Computed values

rhombohedral GeSiC<sub>2</sub> (R3m, rhombohedral) | PET-OMAD-S (machine-learned potential) | ΔH<sub>f</sub>: 0.25 eV/atom